Computed values

With r2SCAN+rVV10, we obtain for the reaction Si-N + H2O → Si-OH + H-N of one molecule with one Si-N bond in hydrogenated amorphous silicon nitride (SiN:H) with 20% H (modelled as Si44N62H26) (at one 1.74 Å bond picked for a low transition state, with the attacked Si bonded to 4 N, and the leaving N to 1 H and 2 Si at angles of 115° and 124° to the bond) (remark: the glass is a bond-switching model) a zero-point correction to the energy of the molecule beside the bond before it reacts (relative to the free gas and the empty glass) of 0.10 eV.
Calculations on the reaction Ti-O + H2O → Ti-OH + H-O of one molecule with one Ti-O bond in amorphous TiO2 (at one 1.77 Å bond picked as typical, with the attacked Ti bonded to 6 O, and the leaving O to 2 Ti at an angle of 155° to the bond) with r2SCAN+rVV10 (remark: a learned potential made the glass; other bonds change too) yield a zero-point correction to the energy of the molecule beside the bond before it reacts (relative to the free gas and the empty glass) of 0.14 eV.
Calculations on the reaction Si-O + H2O → Si-OH + H-O of one molecule with one Si-O bond in borosilicate glass with four B to 15 Si (modelled as Si30B8O72) (at one 1.62 Å bond picked for a low transition state, with the attacked Si bonded to 4 O, and the leaving O to 2 Si at an angle of 149° to the bond) with r2SCAN+rVV10 (remark: the glass is a bond-switching model) yield a zero-point correction to the energy of the molecule beside the bond before it reacts (relative to the free gas and the empty glass) of 0.09 eV, a zero-point correction to the transition-state energy (relative to the free gas and the empty glass) of -0.01 eV and a zero-point correction to the reaction energy (from the free gas and the empty glass) of 0.09 eV.
Calculations on the reaction P-O + H2O → P-OH + H-O of one molecule with one P-O bond in Si28B6P4O75 model of BPSG with three B and two P for every 14 Si (at one 1.57 Å bond picked for a low transition state, with the attacked P bonded to 4 O, and the leaving O to 1 P and 1 Si at an angle of 128° to the bond) with r2SCAN+rVV10 (remark: the glass is a bond-switching model) yield a zero-point correction to the energy of the molecule beside the bond before it reacts (relative to the free gas and the empty glass) of 0.10 eV and a zero-point correction to the reaction energy (from the free gas and the empty glass) of 0.10 eV.
Calculations on the reaction Si-C + HF → Si-F + H-C of one molecule with one Si-C bond in non-crystalline SiOCN with 11 atom % H (represented by Si40O40N18C10H14) (at one 1.86 Å bond picked as typical, with the attacked Si bonded to 2 O, 1 N and 1 C, and the leaving C to 2 H and 2 Si at angles of 109°, 110° and 112° to the bond) with r2SCAN+rVV10 (remark: the glass is a bond-switching model) yield a zero-point correction to the energy of the molecule beside the bond before it reacts (relative to the free gas and the empty glass) of 0.09 eV, a zero-point correction to the transition-state energy (relative to the free gas and the empty glass) of -0.02 eV and a zero-point correction to the reaction energy (from the free gas and the empty glass) of 0.14 eV.
With r2SCAN+rVV10, we obtain for the reaction Si-N + HF → Si-F + H-N of one molecule with one Si-N bond in non-crystalline SiBCN with 8 atom % H (represented by Si28B24N54C8H10) (at one 1.74 Å bond picked as typical, with the attacked Si bonded to 4 N, and the leaving N to 1 B and 2 Si at angles of 116° and 121° to the bond) (remark: the glass is a bond-switching model; other bonds change too; this glass's gap and easiest reactions may be those of defects) a zero-point correction to the energy of the molecule beside the bond before it reacts (relative to the free gas and the empty glass) of 0.06 eV.
Calculations on the reaction Si-O + H2O → Si-OH + H-O of one molecule with one Si-O bond in glassy phosphosilicate network of composition Si32P4O74 with 0.125 P atoms per Si (at one 1.62 Å bond picked as typical, with the attacked Si bonded to 4 O, and the leaving O to 2 Si at an angle of 137° to the bond) with r2SCAN+rVV10 (remark: the glass is a bond-switching model; includes a lasting rearrangement of the glass) yield a zero-point correction to the energy of the molecule beside the bond before it reacts (relative to the free gas and the empty glass) of 0.11 eV, a zero-point correction to the transition-state energy (relative to the free gas and the empty glass) of -0.01 eV and a zero-point correction to the reaction energy (from the free gas and the empty glass) of 0.11 eV.
With r2SCAN+rVV10, we obtain for the reaction Si-O + HF → Si-F + H-O of one molecule with one Si-O bond in amorphous Si4O5N2 (at one 1.61 Å bond picked as typical, with the attacked Si bonded to 2 O and 2 N, and the leaving O to 2 Si at an angle of 167° to the bond) (remark: a learned potential made the glass) a zero-point correction to the energy of the molecule beside the bond before it reacts (relative to the free gas and the empty glass) of 0.08 eV and a zero-point correction to the reaction energy (from the free gas and the empty glass) of 0.12 eV.
Calculations on the reaction Si-O + HCl → Si-Cl + H-O of one molecule with one Si-O bond in silicon oxycarbide (amorphous, 9 at% C, 0 at% H, model formula Si42C10O64) (at one 1.67 Å bond picked as typical, with the attacked Si bonded to 3 O and 1 C, and the leaving O to 2 Si at an angle of 131° to the bond) with r2SCAN+rVV10 (remark: the glass is a bond-switching model) yield a zero-point correction to the energy of the molecule beside the bond before it reacts (relative to the free gas and the empty glass) of 0.05 eV, a zero-point correction to the transition-state energy (relative to the free gas and the empty glass) of 0.10 eV and a zero-point correction to the reaction energy (from the free gas and the empty glass) of 0.17 eV.
Calculations on the reaction Si-O + HF → Si-F + H-O of one molecule with one Si-O bond in reduced-density amorphous SiO2 (at one 1.61 Å bond picked for a low transition state, with the attacked Si bonded to 4 O, and the leaving O to 2 Si at an angle of 125° to the bond) with r2SCAN+rVV10 (remark: the glass is a bond-switching model) yield a zero-point correction to the energy of the molecule beside the bond before it reacts (relative to the free gas and the empty glass) of 0.07 eV and a zero-point correction to the reaction energy (from the free gas and the empty glass) of 0.10 eV.
Calculations on the reaction Si-O + HCl → Si-Cl + H-O of one molecule with one Si-O bond in fluorosilicate glass (SiOF) with 7% F (modelled as Si36F8O68) (at one 1.59 Å bond picked as typical, with the attacked Si bonded to 1 F and 3 O, and the leaving O to 2 Si at an angle of 153° to the bond) with r2SCAN+rVV10 (remark: the glass is a bond-switching model) yield a zero-point correction to the energy of the molecule beside the bond before it reacts (relative to the free gas and the empty glass) of 0.05 eV.
Calculations on the reaction Si-H + HBr → Si-Br + H2 of one molecule with one Si-H bond in non-crystalline SiCN hydrogenated to 39 at.% H (cell formula Si36N22C28H54) (at one 1.47 Å bond picked as typical, with the attacked Si bonded to 1 H and 3 N, and the leaving H to 1 Si) with r2SCAN+rVV10 (remark: the glass is a bond-switching model) yield a zero-point correction to the energy of the molecule beside the bond before it reacts (relative to the free gas and the empty glass) of 0.04 eV, a zero-point correction to the transition-state energy (relative to the free gas and the empty glass) of 0.01 eV and a zero-point correction to the reaction energy (from the free gas and the empty glass, with the by-product removed to the gas) of -0.11 eV.
With r2SCAN+rVV10, we obtain for the reaction La-O + H2O → La-OH + H-O of one molecule with one La-O bond in amorphous La2Si2O7 (at one 2.75 Å bond picked for a low transition state, with the attacked La bonded to 8 O, and the leaving O to 1 Si and 2 La at angles of 92° and 98° to the bond) (remark: a learned potential made the glass; other bonds change too) a zero-point correction to the energy of the molecule beside the bond before it reacts (relative to the free gas and the empty glass) of 0.12 eV.
Calculations on the reaction Si-CH3 + HCl → Si-Cl + CH4 of one molecule with one Si-CH3 bond in a-SiC:H with 42 at.% H (modeled as Si40C44H60) (at one 1.88 Å bond picked for a low transition state and as typical, with the attacked Si bonded to 4 C, and the leaving C to 3 H and 1 Si at angles of 106°, 108° and 120° to the bond) with r2SCAN+rVV10 (remark: the glass is a bond-switching model) yield a zero-point correction to the energy of the molecule beside the bond before it reacts (relative to the free gas and the empty glass) of 0.08 eV and a zero-point correction to the reaction energy (from the free gas and the empty glass, with the by-product removed to the gas) of 0.07 eV.
With r2SCAN+rVV10, we obtain for the reaction Si-CH3 + H2O → Si-OH + CH4 of one molecule with one Si-CH3 bond in Si27C18O45H54 model of porous organosilicate glass (SiCOH) with two methyls for every three silicon atoms (at one 1.84 Å bond picked as typical, with the attacked Si bonded to 3 O and 1 C, and the leaving C to 3 H and 1 Si at angles of 110°, 111° and 111° to the bond) (remark: the glass is a bond-switching model) a zero-point correction to the energy of the molecule beside the bond before it reacts (relative to the free gas and the empty glass) of 0.07 eV, a zero-point correction to the transition-state energy (relative to the free gas and the empty glass) of -0.03 eV and a zero-point correction to the reaction energy (from the free gas and the empty glass, with the by-product removed to the gas) of 0.02 eV.
With r2SCAN+rVV10, we obtain for the reaction Si-O + H2O → Si-OH + H-O of one molecule with one Si-O bond in Si36O75H6 model of amorphous SiO2 with a 1:6 OH-to-Si ratio (at one 1.62 Å bond picked for a low product, with the attacked Si bonded to 4 O, and the leaving O to 2 Si at an angle of 152° to the bond) (remark: the glass is a bond-switching model) a zero-point correction to the energy of the molecule beside the bond before it reacts (relative to the free gas and the empty glass) of 0.10 eV, a zero-point correction to the transition-state energy (relative to the free gas and the empty glass) of 0.01 eV and a zero-point correction to the reaction energy (from the free gas and the empty glass) of 0.11 eV.
Calculations on the reaction Ti-O + H2O → Ti-OH + H-O of one molecule with one Ti-O bond in amorphous SrTiO3 network (at one 1.87 Å bond picked as typical, with the attacked Ti bonded to 4 O, and the leaving O to 2 Ti and 2 Sr at angles of 89°, 91° and 136° to the bond) with r2SCAN+rVV10 (remark: a learned potential made the glass; other bonds change too) yield a zero-point correction to the energy of the molecule beside the bond before it reacts (relative to the free gas and the empty glass) of 0.09 eV and a zero-point correction to the reaction energy (from the free gas and the empty glass) of 0.11 eV.
With r2SCAN+rVV10, we obtain for the reaction Zr-O + H2O → Zr-OH + H-O of one molecule with one Zr-O bond in amorphous ZrSiO4 network (at one 2.07 Å bond picked for a low transition state, with the attacked Zr bonded to 5 O, and the leaving O to 3 Zr at angles of 99° and 155° to the bond) (remark: a learned potential made the glass; other bonds change too) a zero-point correction to the energy of the molecule beside the bond before it reacts (relative to the free gas and the empty glass) of 0.14 eV.
Calculations on the reaction Ga-O + H2 → Ga-H + H-O of one molecule with one Ga-O bond in amorphous InGaZnO4 (at one 2.01 Å bond picked as typical, with the attacked Ga bonded to 5 O, and the leaving O to 2 Ga and 2 Zn at angles of 89°, 106° and 126° to the bond) with r2SCAN+rVV10 (remark: a learned potential made the glass; other bonds change too) yield a zero-point correction to the energy of the molecule beside the bond before it reacts (relative to the free gas and the empty glass) of 0.20 eV.
With r2SCAN+rVV10, we obtain for the reaction Si-N + NH3 → Si-NH2 + H-N of one molecule with one Si-N bond in non-crystalline SiCN hydrogenated to 21 at.% H (cell formula Si46N32C26H28) (at one 1.79 Å bond picked for a low transition state and for a low product, with the attacked Si bonded to 1 H and 3 N, and the leaving N to 3 Si at angles of 89° and 120° to the bond) (remark: the glass is a bond-switching model; this glass's gap and easiest reactions may be those of defects) a zero-point correction to the energy of the molecule beside the bond before it reacts (relative to the free gas and the empty glass) of 0.12 eV.
Calculations on the reaction Si-CH3 + H2 → Si-H + CH4 of one molecule with one Si-CH3 bond in organosilicate glass (SiCOH) with CH3/Si = 1 (Si22C22O33H66 model) (at one 1.85 Å bond picked as typical, with the attacked Si bonded to 3 O and 1 C, and the leaving C to 3 H and 1 Si at angles of 110°, 111° and 112° to the bond) with r2SCAN+rVV10 (remark: the glass is a bond-switching model) yield a zero-point correction to the energy of the molecule beside the bond before it reacts (relative to the free gas and the empty glass) of 0.07 eV and a zero-point correction to the reaction energy (from the free gas and the empty glass, with the by-product removed to the gas) of 0.19 eV.
Calculations on the reaction Si-O + HCl → Si-Cl + H-O of one molecule with one Si-O bond in carbon-bridged OSG (SiCOH) with bridging CH2:O = 1:3 (model Si32C16O48H32) (at one 1.63 Å bond picked for a low transition state, with the attacked Si bonded to 3 O and 1 C, and the leaving O to 2 Si at an angle of 130° to the bond) with r2SCAN+rVV10 (remark: the glass is a bond-switching model) yield a zero-point correction to the energy of the molecule beside the bond before it reacts (relative to the free gas and the empty glass) of 0.05 eV.
With r2SCAN+rVV10, we obtain for the reaction Al-O + NH3 → Al-NH2 + H-O of one molecule with one Al-O bond in amorphous HfAl2O5 (at one 1.85 Å bond picked as typical, with the attacked Al bonded to 5 O, and the leaving O to 3 Al at angles of 100° and 131° to the bond) (remark: a learned potential made the glass; other bonds change too) a zero-point correction to the energy of the molecule beside the bond before it reacts (relative to the free gas and the empty glass) of 0.16 eV and a zero-point correction to the reaction energy (from the free gas and the empty glass) of 0.10 eV.
With r2SCAN+rVV10, we obtain for the reaction Si-Si + HF → Si-F + H-Si of one molecule with one Si-Si bond in hydrogenated amorphous silicon, with 10% H (modelled as H12Si108) (at one 2.36 Å bond picked as typical, with the attacked Si bonded to 4 Si, and the leaving Si to 4 Si at angles of 88°, 102° and 111° to the bond) (remark: a learned potential made the glass; some cells of the glass have a lower form) a zero-point correction to the energy of the molecule beside the bond before it reacts (relative to the free gas and the empty glass) of 0.02 eV.
Calculations on the reaction Si-O + H2O → Si-OH + H-O of one molecule with one Si-O bond in amorphous Hf2Si2O5N2 network (at one 1.59 Å bond picked as typical, with the attacked Si bonded to 4 O, and the leaving O to 1 Si and 1 Hf at an angle of 129° to the bond) with r2SCAN+rVV10 (remark: a learned potential made the glass; other bonds change too) yield a zero-point correction to the energy of the molecule beside the bond before it reacts (relative to the free gas and the empty glass) of 0.11 eV.
Calculations on the reaction Si-O + NH3 → Si-NH2 + H-O of one molecule with one Si-O bond in organosilicate glass (SiCOH) with CH3/Si = 1/3 (Si30C10O55H30 model) (at one 1.62 Å bond picked for a low transition state, with the attacked Si bonded to 4 O, and the leaving O to 2 Si at an angle of 122° to the bond) with r2SCAN+rVV10 (remark: the glass is a bond-switching model; the starting state may be no true minimum) yield a zero-point correction to the energy of the molecule beside the bond before it reacts (relative to the free gas and the empty glass) of 0.04 eV.
Calculations on the reaction Si-Si + H2O → Si-OH + H-Si of one molecule with one Si-Si bond in amorphous Si52N56H16 (a model of Si-rich SiN:H at 13 at.% H concentration) (at one 2.34 Å bond picked as typical, with the attacked Si bonded to 3 N and 1 Si, and the leaving Si to 2 N and 2 Si at angles of 98°, 118° and 121° to the bond) with r2SCAN+rVV10 (remark: the glass is a bond-switching model) yield a zero-point correction to the energy of the molecule beside the bond before it reacts (relative to the free gas and the empty glass) of 0.12 eV and a zero-point correction to the reaction energy (from the free gas and the empty glass) of 0.08 eV.